DFT results

r²SCAN run on HoNiCu4 (P-6m2) finished: formation enthalpy = -0.24 eV per atom
r²SCAN+U run on Ca2Co2O5 (Pbcm, #57) finished: magnetic polarization J = 0.22 T, abs((N_↑ − N_↓)/(N_↑ + N_↓)) at E_F = 81 %, lowest energy among non-FM spin configurations, referenced to FM = -37 meV per magnetic atom
r²SCAN run on Ca3Ag2Sn (P-3m1, #164) finished: formation enthalpy = -0.48 eV per atom
r²SCAN+rVV10 run on Ta3In (P4/nmm, #129) finished: mean atomic volume = 19.0 Å³/atom